Computed values

Task: estimate the DFT-r2SCAN result for lead diffusion in bulk face-centered cubic rhodium (remark: this method missed its lab check).
Answer: vacancy-mediated migration barrier of substitutional Pb on Rh sites, as an Pb–vacancy pair 1.94 eV